Simulation summary

N3≡Ga• dangling bond near the SiO2/GaN polar-face interfaces, at a depth of 0.6 Å in GaN, measured from interface 1 between its Ga face (0001) and SiO2
functional: hybrid DFT (HSE06)
remark: one site in one model; one charge is only metastable; this method failed its lab check on Si and SiC
transition level above valence band of GaN (0/-1): 3.57 eV
transition level below conduction band of GaN (0/-1): -0.36 eV
transition level above valence band of amorphous SiO2 (0/-1): 4.61 eV
transition level below conduction band of amorphous SiO2 (0/-1): 2.87 eV